Computed values

| formula | space group | functional | result |
|---|---|---|---|
| Ba3Au4Sb4 | Immm, no. 71 | r2SCAN+rVV10 | NN Au–Au separation 2.72 Å; NN Au–Sb separation 2.72 Å; NN Ba–Au separation 3.63 Å; NN Ba–Sb separation 3.63 Å |
| Ag2GeTe2S | Cmc2_1, no. 36 | r2SCAN+rVV10 shifted to the HSE06 gap | refractive index in the long-wavelength limit 3.29; high-frequency dielectric constant ε∞ 10.8; real refractive index (589 nm) 3.07; long-wavelength birefringence 0.218; Δn at 589 nm 0.122; threshold energy for direct absorption of 1 per micrometer 1.01 eV |
| RbNiScF6 | Imma, no. 74 | HSE | magnitude of the largest Ni magnetic moment within atomic spheres 1.75 μB |
| CrCo5Pt6 | Immm, no. 71 | r²SCAN | total DOS at the Fermi energy calculated with SOC 0.68 per eV per atom; spin-orbit-corrected cohesive energy E_coh 4.96 eV per atom |